* Ge, complex formed by Sn at a substitutional site and Si at a substitutional site, at the measured lattice, charge 0, atom: Ge with 3 Ge at 2.44 Å and 1 Sn at 2.58 Å, 2.6 Å from the defect: r2SCAN ΔSCF (remark: such values missed their lab check; one k-point can split like atoms by about 0.3 eV) EB(Ge 2p) − EB(Ge 2p, perfect crystal) -0.11 eV, Ge 2p initial-state CLS vs. defect-free bulk -0.08 eV, screening contribution to the Ge 2p binding-energy shift with respect to the pristine crystal -0.03 eV